First-principles data

- YZnRhGe2 (I-4m2), (100) face, 4.0 Å slab: r²SCAN surface energy 1.3 J/m2
- WRu2Zn (Fm-3m), (110) face, 6.4 Å slab: vdW-DF3-opt1 (remark: doubtful: it includes the strain energy of another functional's geometry) surface energy 2.8 J/m2
- monoclinic Lu2O3 (C2/m), (100) surface, 17.9 Å film: r2SCAN+D3(BJ)-ATM surface energy 1.5 J/m2
- TaPt8 (I4/mmm), (001) face, 3.9 Å slab: GGA-PBEsol surface energy 2.4 J/m2